Simulation summary

Mg3Zn3S2Te2Se2 (space group Cm)
functional: r2SCAN
crystallographic density Dx: 4.076 g cm⁻³
average nearest-neighbor distance: 2.474 Å
a-axis length: 18.02 Å
unit-cell edge length b: 4.158 Å
cell parameter along the c axis: 8.353 Å
conventional-cell β: 103.7 °